At the HISS level, the Fe_Ga defect in monoclinic InGaZnO4 in P2/m (cation-ordered structure, total magnetic moment 4 μB for q = +1 and 5 μB for q = 0) (remark: such values missed their lab check) shows a vertical emission energy for radiative capture of an electron by the defect in charge state +1 of 2.00 eV and a vertical photoionisation energy for hole release from charge state +1 of 2.04 eV.